Simulation summary

ClLaSe in #62 by r2SCAN meta-GGA -> high-frequency relative permittivity 6.34
BaCaTi2O6 in R3 by r2SCAN meta-GGA -> total (electronic + ionic) dielectric constant 47.9
CuSi3Th2 in #187 by phonons alone in PBEsol, at 300 K -> electron MFP at room temperature 11.8 nm
CuNi3O4 in Cmmm by r2SCAN meta-GGA -> mean atomic volume 9.2 Å3/atom